First-principles data

DFT-r2SCAN run on Rh8 Ru1 in I4/mmm finished: density of states within about 0.2 eV of the Fermi energy = 1.067 states/eV per atom
r2SCAN+D3(BJ) run on Li3 Nb1 O4 in Pmn21, neutral lithium antisite on the niobium site (Li_Nb), 32 atoms/cell finished: total spin magnetic moment of the cell = 4 Bohr magnetons, highest spin magnetic moment among all atomic sites = 1.044 Bohr magnetons